DFT results

Formula; System; Theory; Remark; Reaction energy ΔE for taking up the ligand [eV]
bare amorphous HfO2 surface; reaction Hf(acnac)2* + Hacnac(g) → Hf(acnac)3* + H* (on O) (acnac = 4-iminopent-2-en-2-olate) at a top Hf atom (originally bonded to 5 O), 1.19 nm² cell; rev-vdW-DF2//r2SCAN+rVV10; "not checked against measurements; a state may be metastable; crowded by its periodic images; one patch of a glass that a learned potential made"; -1.21